First-principles data

tetragonal Fe2Zn2OTe3 (P-4m2) was studied in r2SCAN, where its formation enthalpy equals -0.35 eV/atom.

Within r2SCAN, Y3ThFe8 (R3m) is found to have a formation enthalpy of 0.04 eV/atom.

Within vdW-DF-cx, monoclinic NdCI (C2/m) is found to have a formation enthalpy of -0.90 eV/atom.

Within r2SCAN+rVV10, Li2CaI4 (P4122) is found to have a formation enthalpy of -1.56 eV/atom.

calcite-type AlBO3 was studied in r2SCAN, where its formation enthalpy equals -2.96 eV/atom.

rhombohedral NbCr3S8 (R-3m) was studied in r2SCAN, where its formation enthalpy equals -0.86 eV/atom.

Within vdW-DF3-opt2, LaBiOSe2 (P4/nmm) is found to have a formation enthalpy of -1.81 eV/atom.

Within r2SCAN+U, trigonal MnSrSeO6 (P312) is found to have a formation enthalpy of -1.83 eV/atom.

Within r2SCAN+rVV10, orthorhombic MnGe2Se4 (Pnma) is found to have a formation enthalpy of -0.43 eV/atom.

Ca2InSbO6 (R3) was studied in r2SCAN, where its formation enthalpy equals -2.41 eV/atom.

Within r2SCAN, monoclinic Cr2V2C3 (C2/m) is found to have a formation enthalpy of -0.31 eV/atom.

trigonal MnCd2Te3 (P3m1) was studied in r2SCAN+rVV10, where its formation enthalpy equals -0.52 eV/atom.